{"formula": "trigonal Si3H", "sg": "P-3m1, #164", "xc": "HSE06@PBE", "remark": "doubtful: the k-points may have missed a band edge, or a crossing of bands", "calculated band gap [eV]": 1.49}